gold silver indium antimonide (Au$_2$AgInSb) (P3m1) / r²SCAN+SOC / mean atomic volume: 22 Å^3/atom
ordered GaAs$_{0.5}$Sb$_{0.5}$ (P4/nmm) / r²SCAN / mean atomic volume: 22 Å^3/atom